Calculated properties

EuIr4In2Ge4 (#121) was studied in Boltzmann equation in r2SCAN (remark: without scattering by electrons or spins), where its max/min LTC anisotropy at 300 K (DFT-r2SCAN + BTE) equals 1.04, its 300 K lattice thermal conductivity (LTC) in the lowest-κ direction from r2SCAN Boltzmann transport calculations equals 3.47 W m-1 K-1 and its average lattice thermal conductivity at 300 K (r2SCAN) equals 3.51 W m-1 K-1. Within Boltzmann equation in r2SCAN, Mg2CdSe3 (#9) is found to have a max/min LTC anisotropy at 300 K (DFT-r2SCAN + BTE) of 1.17, a 300 K lattice thermal conductivity (LTC) in the lowest-κ direction from r2SCAN Boltzmann transport calculations of 5.53 W m-1 K-1, a mean fractional phonon linewidth at T = 300 K from r²SCAN Boltzmann transport calculations of 0.95 % and an average lattice thermal conductivity at 300 K (r2SCAN) of 5.9 W m-1 K-1.